Simulation summary

Compound & System & Theory & Remark & Result \\
\hline
gaseous TiOBr2 & name: dibromooxotitanium & ωB97M-V//ωB97X-D3(BJ) & not checked against measurements & vertical ionisation energy (VIE) 10.99 eV; IP_ad 10.30 eV; vertical electron affinity (VEA) 2.48 eV; EA_adiab 2.79 eV \\
gaseous MeNHNH2 & name: methylhydrazine & ωB97M-V//ωB97X-D3(BJ) & - & vertical ionisation energy (VIE) 9.38 eV; IP_ad 7.48 eV \\